| Compound | System | Theory | Result |
|---|---|---|---|
| transition state of the gas-phase ligand exchange Ta((CH3)3CN)(N(CH3)2)3 + SiH(CH3)3 → TaH((CH3)3CN)(N(CH3)2)2 + Si(CH3)3(N(CH3)2) | singlet pathway | ωB97X-D3(BJ) | length of the Ta-N bond being cleaved 2.13 Å; Ta–N Mayer BO (bond being broken) 0.66; length of the Si-H bond being cleaved 1.60 Å; Si–H Mayer BO (bond being broken) 0.55; r(Ta–H) for the bond being formed 1.96 Å; Mayer's bond order for the nascent tantalum-hydrogen bond 0.35 |
| transition state of the gas-phase protolysis Ta((CH3)3CN)(N(CH3)2)3 + CH3CH(CH3)OH → Ta(CH3CH(CH3)O)((CH3)3CN)(N(CH3)2)2 + HN(CH3)2 | singlet pathway | ωB97X-D3(BJ) | length of the Ta-N bond being cleaved 2.17 Å; Ta–N Mayer BO (bond being broken) 0.71; length of the H-O bond being cleaved 1.12 Å; H–O Mayer BO (bond being broken) 0.60; r(Ta–O) for the bond being formed 2.26 Å; Mayer's bond order for the nascent tantalum-oxygen bond 0.45 |